Calculated properties

Within WC, BaSrSi4 (space group P2/m) is found to have a computed band gap of 0.0 eV. Within DFT-HSE06, Ag4O5W (space group I4/m, no. 87) (under biaxial strain of +2% in the (001) plane) is found to have a computed band gap of 1.0 eV.